Calculations on a Hg_Zn center (next to 12 Zn) in TaZn7 [Fm-3m] (1/28 substitution) with MACE-MPA-0 (machine-learned potential) yield a substitutional energy of 0.60 eV.
With SG4, we obtain for the (110) surface of Zr4NbPd3 [P4/mmm] (12.0 Å film) a density of states within about 0.2 eV of the Fermi energy of 1.199 states/eV per atom.
Calculations on the CoIr (10-11) surface [P-3m1] (slab thickness = 4.4 Å) with HISS (remark: doubtful: it includes the strain energy of another functional's geometry) yield a specific surface energy of 2.72 J/m2.
With r2SCAN, we obtain for an Al_Ru^{×} center (next to 6 Al and 3 U) in AlRuU [P-62m] (27-site supercell, all Δμ = 0 relative to the elemental phases) (remark: doubtful: it includes the strain energy of another functional's geometry) a defect formation energy of 1.03 eV.
Calculations on the AlCuNi2 (100) surface [I-4m2] (slab thickness = 7.1 Å) with optB88-vdW yield a work function of 4.55 eV.
With HSEsol, we obtain for a 2D sheet of PtS6SnTi [R3] (1 monolayer) a calculated energy gap of 1.72 eV.
With BEEF-vdW, we obtain for the (101) surface of IrNiSn4 [P4/mmm] (10.9 Å film) (remark: doubtful: it includes the strain energy of another functional's geometry) a specific surface energy of 0.57 J/m2.
Calculations on Mn2Te3 [P6_3/mcm] with MACE-MPA-0 (machine-learned potential) yield a bulk elastic modulus of 37 GPa.
With MGGAC, we obtain for a Rh_Te center in InSiTe3 [P-31m] (1/18 substitution) a net μ_spin per cell of 0.994 Bohr magnetons and a highest spin moment of any atom of 0.682 Bohr magnetons.
Calculations on a 2D sheet of MoSeTe [Pnnm] (2L) with HSE06+D3 yield an average nearest-neighbor distance of 2.570 Å, a thickness d from the bottommost to the topmost atom of 10.65 Å and a mean interlayer d-spacing of 6.921 Å.
With PBEsol, we obtain for the L21 Cu2ErIn (110) surface (slab thickness = 4.6 Å) a magnetization M of 0.61 μB/atom.
With r2SCAN, we obtain for the GeNi3Si2Ti3 (10-10) surface [P-62m] (slab thickness = 15.8 Å) an average nearest-neighbor distance of 2.401 Å, a vertical distance between the film's topmost and bottommost nuclei of 14.77 Å and a shortest nearest-neighbor distance of 2.268 Å.